[r2SCAN+U+V] rubidium nickel arsenide Rb2NiAs2 [Cmcm, orthorhombic], element: Ni: mean U by linear response in r2SCAN = 9.60 eV, mean V to the ligands by linear response in r2SCAN = 0.38 eV
[r2SCAN+U+V] MnV2Se3 [P63/mmc], element: V: mean U by linear response in r2SCAN = 5.47 eV, mean V to the ligands by linear response in r2SCAN = 0.35 eV
[r2SCAN+U+V] barium chromium sulfide Ba2CrS4 [Pnma, orthorhombic], element: Cr: mean U by linear response in r2SCAN = 5.73 eV, mean V to the ligands by linear response in r2SCAN = 0.81 eV